DFT results

WMoSTe3 (P3m1), neutral missing tellurium atom (site 1 of 3), +2.4% biaxial strain in the (0001) plane of the ordered structure, 24-atom supercell, referenced to the pure elements; rev-vdW-DF2; formation energy E_f: 2.72 eV
HgZnS2 (P3m1), neutral Hg-on-Zn antisite, 36-atom cell, from the pure elements; PBEsol; formation energy E_f: 1.17 eV
ordered Sn0.25Si0.75 (P-4m2), neutral lithium interstitial defect, 32-atom host supercell, Si-rich regime; r2SCAN (remark: doubtful: it includes the strain energy of another functional's geometry); formation energy E_f: 0.11 eV
SnBiSbSe4 (R3m), neutral tin-on-bismuth antisite defect, supercell size: 28 atoms, reference: pure elements; r2SCAN (remark: doubtful: it includes the strain energy of another functional's geometry); formation energy E_f: 0.19 eV
Sc2AlN3 (C2/m), neutral missing nitrogen atom (next to 6 Sc), supercell size: 36 atoms, reference: pure elements; LDA (remark: doubtful); formation energy E_f: 4.38 eV
Ni4Al3Sn (Im-3m), neutral missing tin atom, supercell size: 32 atoms, reference: pure elements; PET-OMat-S (machine-learned potential); formation energy E_f: 0.97 eV
Ga2Al2N3As (Cm), neutral nitrogen self-interstitial, supercell size: 32 atoms, reference: pure elements; PBE; formation energy E_f: 1.88 eV
SnPtS2Se2 (P3m1), neutral Se-on-Pt antisite, 24-atom cell, from the pure elements; PBE+D3(BJ); formation energy E_f: 1.63 eV
InGa2AlO6 (R3), neutral aluminum-on-indium antisite defect, supercell size: 40 atoms, reference: pure elements; PBEsol (remark: doubtful: it includes the strain energy of another functional's geometry); formation energy E_f: -3.29 eV
SnWS2TeSe (P3m1), neutral tellurium-on-tin antisite defect, supercell size: 24 atoms, reference: pure elements; rev-vdW-DF2 (remark: doubtful: it includes the strain energy of another functional's geometry); formation energy E_f: 0.61 eV
LaIrSi3 (I4mm), neutral La vacancy, 25-atom cell, from the pure elements; PET-OMat-S (machine-learned potential); formation energy E_f: 4.55 eV
CsRbGe2Br6 (Pm), neutral germanium self-interstitial, supercell size: 30 atoms, reference: pure elements; r2SCAN+rVV10 (remark: doubtful: it includes the strain energy of another functional's geometry); formation energy E_f: 1.76 eV
Fe2ZnHgSb4 (P-3m1), neutral zinc-on-mercury antisite defect, supercell size: 48 atoms, reference: pure elements; MACE-MPA-0 (machine-learned potential); formation energy E_f: -0.25 eV
Na2ZnTaO4 (P-6m2), neutral sodium-on-zinc antisite defect, supercell size: 32 atoms, reference: pure elements; PBE; formation energy E_f: -1.47 eV
Al2CTe (R3m), neutral hydrogen interstitial defect, supercell size: 28 atoms, reference: pure elements; PBE+D3(BJ); formation energy E_f: -0.09 eV
2H-MoSe2, neutral lithium interstitial defect, 24-atom host supercell, Mo-rich regime; r2SCAN (remark: doubtful: it includes the strain energy of another functional's geometry); formation energy E_f: -0.15 eV